## α-quartz SiO2(0001) with 9.7 geminal silanols per nm², band of the rock of CH3 bonded to Si (the 3rd highest in wavenumber of 3 such; one mode per cell) at the reacting site after the step O-H* + SiMe3(NMe2) → O-SiMe3* + HNMe2, 1.4 nm² cell
PBEsol results
remark: not checked against measurements; the product may have lower forms
infrared band strength per cell for out-of-plane polarisation: 14 km/mol

## Si(100)-(2×1):H with one H bonded to each Si of every dimer, band of the umbrella of CH3 bonded to O (2 modes per cell) at the reacting site after the step Si-H* + SiPh(OMe)3 → Si-SiPh(OMe)2* + MeOH, simulation cell of 1.2 nm²
PBEsol results
remark: not checked against measurements; the product may have lower forms; rough, from few k-points
IR intensity per cell summed over both in-plane directions: 43 km/mol